DFT results

According to RPBE + dilute-defect thermodynamics with r²SCAN vibrations, an Al_Au center in AuAl in P2₁/m, No. 11 (Wyckoff multiplicity 2, site symmetry m, lowest such form found, β = 92°) (remark: not checked against measurements) has a lg c_d at thermal equilibrium, 400 °C, stoichiometric material, c_d per lattice site of -5.5, a log₁₀ of the thermal-equilibrium defect concentration per lattice site at 400 °C for an 0.2 at.% Al excess of -3.0 and a log₁₀ of the thermal-equilibrium defect concentration per lattice site at 400 °C for an 0.2 at.% Au excess of -9.5.
According to r²SCAN + Landauer transport, the bcc W(110) / 7 atomic planes of Ti-terminated rock-salt TiN(111) / bcc W(110) junction (listed from the bottom up, matched at 10:9:10 surface cells, strained by up to 1.3%, close-packed rows parallel) (remark: this method missed its lab check on sharp joins of pure metals; an idealized interface) has a resistance–area product (RA) of 2.76 fΩ m², an average electron reflection coefficient of 69.1 % and a ballistic Landauer conductance per unit area of 0.2509 ×10¹⁵ S/m².
According to r²SCAN+rVV10, the band of the symmetric Si-Cl stretch of Cl bonded to Si (mixed with the skeletal bend at SiH bonded to two Cl and O; one mode per cell) at the reacting site before the step O-SiHCl2* + H2O → O-SiHCl(OH)* + HCl (earlier: SiHCl3 binds at O-H and loses Cl as HCl) on OH-terminated amorphous SiO₂ (4.1 OH nm⁻²) (1.5 nm² supercell) (remark: one small patch, and a learned potential made the glass; less sure, as it couples to atoms that were held) has a weight of the assigned motion in the band of 67 %.
According to ωB97M-V//ωB97X-D3(BJ), the electron-impact fragmentation of CHBrI gas into the cation CHI⁺ and the atomic anion Br⁻ (remark: not checked against measurements) has an E_th (thermochemical, 0 K) of 8.40 eV.